We ran r2SCAN meta-GGA on SrLiPO<sub>4</sub> in P6<sub>1</sub> (remark: signs depend on the cell's orientation) and found that its ionic contribution to the electro-optic coefficient r<sub>33</sub> is 0.56 pm/V, its ionic contribution to the electro-optic coefficient r<sub>51</sub> is 0.39 pm/V, its ionic contribution to the electro-optic coefficient r<sub>13</sub> is -0.01 pm/V and its ionic contribution to the electro-optic coefficient r<sub>41</sub> is -0.15 pm/V. When Al<sub>2</sub>InN<sub>3</sub> in Cc is calculated with r2SCAN meta-GGA, the peak electromechanical coupling k² of the shear thickness mode is 2.7 %, the highest e<sub>31</sub>,f under substrate clamping is 0.61 C/m² and the energy harvesting figure of merit in the optimum orientation is 4.4 GPa. We ran HSE06 + spin-orbit coupling on Rh<sub>2</sub>CaB<sub>2</sub> in Fddd and found that its Seebeck coefficient S<sub>a</sub> of the undoped material at room temperature is -19 μV/K, its Seebeck coefficient S<sub>a</sub> of the undoped material at 600 K is -33 μV/K, its Seebeck coefficient S<sub>a</sub> of the undoped material at 900 K is -44 μV/K, its Seebeck coefficient S<sub>b</sub> of the undoped material at room temperature is 9 μV/K, its Seebeck coefficient S<sub>b</sub> of the undoped material at 600 K is 20 μV/K and its Seebeck coefficient S<sub>b</sub> of the undoped material at 900 K is 32 μV/K. When ZnGaAlSe4 in I-4 is calculated with r2SCAN meta-GGA, the elastic constant C<sub>11</sub> is 66.7 GPa, the elastic constant C<sub>12</sub> is 31.3 GPa, the elastic constant C<sub>13</sub> is 34.6 GPa, the elastic constant C<sub>33</sub> is 69.5 GPa, the elastic constant C<sub>44</sub> is 38.5 GPa and the elastic constant C<sub>66</sub> is 37.7 GPa. When InMnLa<sub>3</sub>S<sub>7</sub> in P6<sub>3</sub> is calculated with r2SCAN meta-GGA, the vibrational free energy F<sub>vib</sub> at T = 50 K is 32 meV atom⁻¹, the vibrational free energy F<sub>vib</sub> at T = 100 K is 28 meV atom⁻¹, the vibrational free energy F<sub>vib</sub> at T = 200 K is 9 meV atom⁻¹, the vibrational free energy F<sub>vib</sub> at T = 298 K is -21 meV atom⁻¹, the vibrational free energy F<sub>vib</sub> at T = 600 K is -155 meV atom⁻¹ and the vibrational free energy F<sub>vib</sub> at T = 1000 K is -391 meV atom⁻¹. When BaAl2As2 in P21/c is calculated with r²SCAN+rVV10 and r²SCAN, the Fröhlich polaron coupling constant for holes is 0.804, the hole-polaron binding energy E<sub>b</sub> is 17 meV, the effective mass of the hole polaron is 0.60 m₀ and the mean LO phonon frequency ω<sub>LO</sub> is 21 meV. We ran r2SCAN meta-GGA on ZnHo<sub>2</sub>S<sub>4</sub> in Pnma (temperature: 300 K) and found that its median phonon mean free path for heat conduction is 120 nm, its median v<sub>g</sub> of heat-carrying phonons is 2.1 km s⁻¹ and its median relaxation time of heat-carrying phonons is 52 ps. We ran r²SCAN+rVV10 on Ca<sub>5</sub>As<sub>4</sub> in Cmce (temperature: 600 K) and found that its size of cubic forces relative to harmonic forces in per cent for classical thermal motion is 27, its percentage contribution of four-phonon processes to the scattering of heat-carrying phonons is 10 and its wave-like tunneling share of κ<sub>L</sub> in percent is 31.